Calculated properties

Mg3Ca4H14 [P-62m]
functional: r2SCAN
calculated band-gap energy: 3.62 eV

ZrSc3N [P6_3/mmc]
functional: r2SCAN
remark: the magnetic order is undecided
maximum atomic magnetic moment μ_max: 0.45 μB
spontaneous magnetization: 0.20 T
magnitude of the spin polarization at the Fermi level: 6 %
lowest energy among non-FM spin configurations, referenced to FM: 1 meV per magnetic atom